Simulation summary

tetragonal ordered MgS0.8Se0.2 [I4/mmm, No. 139]; DFT-PBEsol; cell volume per atom 17.9 A^3/atom
orthorhombic CdZn2Pd3Y3 [Amm2, No. 38]; PET-MAD-S 1.6 (machine-learned potential); cell volume per atom 20.2 A^3/atom
monoclinic Al5InAs6 [Pm, No. 6]; PET-MAD-S 1.6 (machine-learned potential); cell volume per atom 23.8 A^3/atom
trigonal IrRuMoO6 [P3m1, No. 156]; SevenNet-l3i5 (machine-learned potential); cell volume per atom 10.0 A^3/atom
orthorhombic AlAg7 [Immm, No. 71]; MACE-MPA-0 (machine-learned potential); cell volume per atom 17.7 A^3/atom
tetragonal MoGaO4F [P4/nmm, No. 129]; DFT (LDA); cell volume per atom 12.8 A^3/atom
monoclinic Y8C4Bi [C2/m, No. 12]; DFT-PBEsol; cell volume per atom 21.4 A^3/atom
AuAg4In [P3m1]; DFT-PBEsol; cell volume per atom 17.7 A^3/atom
rhombohedral Ni6Pt [R-3, No. 148]; DFT-r2SCAN; cell volume per atom 11.3 A^3/atom
monoclinic La4B2N5 [C2/m, No. 12]; DFT-PBEsol; cell volume per atom 14.5 A^3/atom
trigonal VTaN [P3m1, No. 156]; DFT-r2SCAN; cell volume per atom 12.0 A^3/atom
orthorhombic W2Si3C5 [Imm2, No. 44]; DFT-PBEsol; cell volume per atom 11.4 A^3/atom
tetragonal AuRhMn2Sb2 [P-4m2, No. 115]; DFT-PBEsol; cell volume per atom 19.5 A^3/atom
orthorhombic Y6AsPSb4 [Cmmm, No. 65]; DFT-PBEsol; cell volume per atom 26.7 A^3/atom
orthorhombic Na2KP [Pmmn, No. 59]; DFT-HSE06; cell volume per atom 28.1 A^3/atom
tetragonal NiPd4 [I4/mmm, No. 139]; MEAM (force field); cell volume per atom 14.1 A^3/atom